Calculated properties

## HfO4Sn (Cmmm), V_{O}⁰ center
r2SCAN with the RPA's correction results
RPA-corrected E_vac (most electronegative element): 5.24 eV